With HSE06, we obtain for the (100) surface of Fe3Al2 [Fdd2] (8.6 Å film) (remark: doubtful) a work function of 4.75 eV.